{"formula": "tetragonal ZrSiO4", "sg": "I41/amd, no. 141", "measured": "static permittivity = 12 (tetragonal)", "xc": "r2SCAN+D3", "static dielectric constant κ": 12}